Calculated properties

compound  space group  functional  result
NbTa₃Ti  C2/m  r²SCAN  saturation magnetization 0.053 T; P(EF) 5 %
Pt₃BaAs  Cmcm  r²SCAN  volume-normalised absorption cross-section of a small spherical particle in water over 400–700 nm 15 μm²/μm³; volume-normalised absorption cross-section of a small spherical particle in water over 700–1350 nm 6.2 μm²/μm³
CaLaIn  P63/mmc  r²SCAN  lightness (L*) 80; redness (a*) -2; CIELAB yellow-blue coordinate b* 4; metric chroma C*ab 5
Cs2NaAmI6  Fm-3m  r²SCAN+rVV10  Am spin moment magnitude (with SOC) 5.80 μ_B; net spin moment with SOC 5.86 μB per formula unit
Cu₁₅Ni  P6̄m2  r²SCAN  ρ × λ (worst axis) 11.5 ×10⁻¹⁶ Ω m²
CsZnScTe2Se  Cmcm  r²SCAN+rVV10  Te 5s orbital occupancy per atom 1.8; VBM-referenced center of mass of the occupied Te 5s partial DOS -10.71 eV; Te 5p orbital occupancy per atom 4.9; VBM-referenced center of mass of the occupied Te 5p partial DOS -1.97 eV; Se 4p orbital occupancy per atom 5.0; VBM-referenced center of mass of the occupied Se 4p partial DOS -2.82 eV
AgBiZrS4  Imma  r²SCAN  conduction-band density-of-states effective mass 0.53 m_e; effective density of states at the conduction band edge at 300 K 9.6e+18 per cm³; energy difference between the first and second conduction bands 0.75 eV; hole eff. mass 0.57 m_e; mdh* 0.87 m_e; Nv at 300 K 2e+19 per cm³
TiZrSb  I4/mmm  r²SCAN  mean Ti spin magnetic moment including the spin polarization it induces 0.59 μ_B
Mg2Ga7  P-31m  r²SCAN  unscreened Drude plasma energy 8.13 eV; minimum Drude plasma frequency over polarization directions 6.31 eV; lowest plasmon energy 13.43 eV; localized surface plasmon resonance quality factor −ε1/ε2 at 633 nm 0.98; opaque-surface solar absorptance α_sol 18 %; VLT (10 nm film) 10 %
CsKCl6  P2/m  r²SCAN with spin–orbit coupling  energy separation of the spin-split valence bands 0.00 meV; spin-splitting parameter α of the valence band 0.00 eV Å; spin splitting of the conduction band 0.00 meV; spin-splitting coefficient αCB 0.00 eV Å
Sr₃NaSb₂H  Immm  r²SCAN with spin–orbit coupling  energy separation of the spin-split valence bands 0.00 meV; spin-splitting parameter α of the valence band 0.00 eV Å; spin splitting of the conduction band 0.00 meV; spin-splitting coefficient αCB 0.00 eV Å
Hf₅Y  P6̄2m  r²SCAN  volume-normalised absorption cross-section of a small spherical particle in water over 400–700 nm 12 μm²/μm³; volume-normalised absorption cross-section of a small spherical particle in water over 700–1350 nm 4.8 μm²/μm³
Cs2KCd2Cl7  I4/mmm  r²SCAN+rVV10  mean atomic volume 30.3 Å3/atom
LaSc2Ga3  P4/mmm  r²SCAN  ε″ (interband, 0.5 eV) 23; ε″ (interband, 0.75 eV) 50; ε″ (interband, 1 eV) 45; ε″ (interband, 1.25 eV) 49; ε″ (interband, 1.5 eV) 33; ε″ (interband, 2 eV) 24
In2UCl4F2  C2/m  r²SCAN+rVV10  opposite-spin valence band edge below the VBM 0.92 eV; E_CBM(opposite spin) − E_CBM 0.56 eV
CuHfY  I4/mmm  r²SCAN  unscreened Drude plasma energy 1.69 eV; minimum Drude plasma frequency over polarization directions 1.60 eV; lowest plasmon energy 13.40 eV; opaque-surface solar absorptance α_sol 46 %; VLT (10 nm film) 26 %; hyperbolic bandwidth 0.00 eV
Ge₁₄Si₁₅P₃  P1  r²SCAN  theoretical band gap 0.00 eV
Al₃AgSr₂  Cm  r²SCAN  average Bader charge of Sr 1.30 e; average Bader charge of Ag -1.27 e; average Bader charge of Al -0.45 e
KNOF₂  Pnma  r²SCAN  principal component of the electric field gradient at the fluorine site 10.5 ×10²¹ V/m²; quadrupole asymmetry parameter for fluorine 0.12
Cr₂MnSbO₈  Cmmm  r²SCAN+U  d ln M/d ln V 0.57; bulk modulus of elasticity 228 GPa
NbS₂I₂  P1̄  r²SCAN+rVV10 shifted to the HSE06 gap  static refractive index n(0) 2.56; high-frequency dielectric constant ε∞ 6.57; refractive index at a wavelength of 589 nm 2.78; birefringence in the long-wavelength limit 0.220; optical birefringence at 589 nm 0.325; absorption threshold for vertical transitions at α = 1 μm⁻¹ 2.51 eV
BaYb2Mo4O16  C2/c  r²SCAN shifted to the HSE06 gap  index of refraction along b at a wavelength of 589 nm 1.98; refractive index (589 nm, 40° from c) 1.98; n(589 nm) at 42° from the a axis 1.99
Al₅Y₃  Cmcm  r²SCAN  hyperbolic bandwidth 0.00 eV; absorptive part ε2 of the interband dielectric function averaged from 800 to 2500 nm 37
tungsten thiotetrachloride  P1̄  r²SCAN+U+rVV10  W–S nearest-neighbor distance 2.08 Å; W–Cl nearest-neighbor distance 2.29 Å
Cu₂Ba₃Cs₂Sb₂S₁₀  C2/m  r²SCAN+rVV10  hole effective mass along [010] 1.7 m_e; hole effective mass mh* at 7° to the [101̄] axis 5.9 m_e; hole effective mass mh* at 25° to the [101] axis 11 m_e
Al₈Cu₄U  I4/mmm  r²SCAN  largest local spin moment inside an integration sphere 2.47 μ_B
CsPbAsCl6  P312  r²SCAN+rVV10  VBM-referenced center of mass of the occupied As 4s partial DOS -8.84 eV; As 4p orbital occupancy per atom 2.2; Cl 3p orbital occupancy per atom 5.5; VBM-referenced center of mass of the occupied Cl 3p partial DOS -1.83 eV
V3Fe4Zn  R-3m  r²SCAN  average Bader charge of V 0.83 e; average Bader charge of Fe -0.56 e; average Bader charge of Zn -0.24 e
ZrUK₂S₆  P2₁/c  r²SCAN+rVV10  energy above hull (E_hull) 75 meV/atom; cohesive energy of the solid 4.78 eV per atom; crystal density 3.96 g/cm³; formation energy with SOC -1.564 eV per atom
CoCu₂GdRa₂O₇  Pmmm  r²SCAN+U  theoretical band gap 0.46 eV
C₂₀H₂₆FNO₂  P1  r²SCAN+rVV10  N 2p orbital occupancy per atom 3.4; VBM-referenced center of mass of the occupied N 2p partial DOS -3.06 eV; F 2p orbital occupancy per atom 5.2; VBM-referenced center of mass of the occupied F 2p partial DOS -5.13 eV
V₃NbC₂  Imma  r²SCAN  plasma frequency 3.77 eV; root-mean-square Fermi velocity 3.17 ×10⁵ m/s; interconnect figure of merit ρλ 11.5 ×10⁻¹⁶ Ω m²; minimum plasma energy ħω_p 3.63 eV; ωp,max 3.87 eV; product of resistivity and electron mean free path along the most favourable axis 11.0 ×10⁻¹⁶ Ω m²